- Be3Zn3Se5Te (P3m1): r2SCAN-L formation energy -0.71 eV/atom
- ordered Hf0.5Zr0.5Co2 (F-43m): TM formation energy -0.32 eV/atom
- Au3Si (P63/mmc): PBEsol formation energy 0.11 eV/atom
- AgSbSn (Pmc2_1): r2SCAN+D3(BJ) (remark: doubtful: it includes the strain energy of another functional's geometry) formation energy 0.12 eV/atom
- ordered Sn0.5Si0.5O2 (Pnc2): RPA@r2SCAN formation energy -2.30 eV/atom
- BaAuGe (P-6m2): r2SCAN formation energy -0.72 eV/atom
- Si2GeAl (Cm): LAK formation energy 0.49 eV/atom
- PtAu2Al (I-4m2): PBEsol formation energy -0.38 eV/atom